Computed values

- tetragonal LaHfNbIr2 (I-4m2, #119): r²SCAN interband ε_2 at 3 eV 12, interband ε_2 at 5 eV 12
- Ba2Zn4Ga3Sn (P-4m2): r²SCAN interband ε_2 at 3 eV 15, interband ε_2 at 5 eV 5.2
- hexagonal BaCu3Te3 (P6_3/m, #176): r2SCAN+rVV10 interband ε_2 at 3 eV 6.1, interband ε_2 at 5 eV 6.8
- orthorhombic CaCu3Al2 (Cmcm, #63): r²SCAN interband ε_2 at 0.5 eV 75, interband ε_2 at 0.75 eV 45, interband ε_2 at 1 eV 33, interband ε_2 at 1.25 eV 32, interband ε_2 at 1.5 eV 23, interband ε_2 at 2 eV 18
- orthorhombic PdPtZn3 (Cmcm, #63): r²SCAN interband ε_2 at 0.5 eV 50, interband ε_2 at 0.75 eV 36, interband ε_2 at 1 eV 29, interband ε_2 at 1.25 eV 17, interband ε_2 at 1.5 eV 13, interband ε_2 at 2 eV 12
- cubic BaPd4F12 (Im-3m, #229): r²SCAN interband ε_2 at 0.5 eV 6.2, interband ε_2 at 0.75 eV 8.2, interband ε_2 at 1 eV 7.5, interband ε_2 at 1.25 eV 5.4, interband ε_2 at 1.5 eV 5.2, interband ε_2 at 2 eV 7.3
- orthorhombic La3IrPd2 (Cmmm, #65): r²SCAN interband ε_2 at 0.5 eV 46, interband ε_2 at 0.75 eV 15, interband ε_2 at 1 eV 12, interband ε_2 at 1.25 eV 18, interband ε_2 at 1.5 eV 20, interband ε_2 at 2 eV 19
- Heusler YCu2In: r²SCAN interband ε_2 at 3 eV 13, interband ε_2 at 5 eV 8.6
- trigonal Sr3Fe2SnO9 (P-3m1, #164): r2SCAN+U interband ε_2 at 0.5 eV 8.4, interband ε_2 at 0.75 eV 6.7, interband ε_2 at 1 eV 8.6, interband ε_2 at 1.25 eV 12, interband ε_2 at 1.5 eV 6.2, interband ε_2 at 2 eV 2.9
- orthorhombic Y2RhIrSi2 (Pmc2_1, #26): r²SCAN interband ε_2 at 3 eV 13, interband ε_2 at 5 eV 7.6
- orthorhombic CaLaNi (Cmcm, #63): r²SCAN interband ε_2 at 3 eV 8.4, interband ε_2 at 5 eV 3.8
- hexagonal ThZn2 (P6/mmm, #191): r²SCAN interband ε_2 at 3 eV 6.4, interband ε_2 at 5 eV 7.3